Computed values

Within HSE06, Mg adatom on a freestanding 2H-MoTe₂ monolayer (remark: such sites, shapes and spins missed their lab check) is found to have a Mg height above the top atomic layer in charge state 0 of 2.80 angstrom, a Bader charge of Mg for the defect in charge state 0 of 0.30 e, a nearest-neighbor Mg–Te distance in charge state -1 of 3.34 angstrom, a Mg height above the top atomic layer in charge state -1 of 2.66 angstrom and a Bader charge of Mg for the defect in charge state -1 of 0.29 e.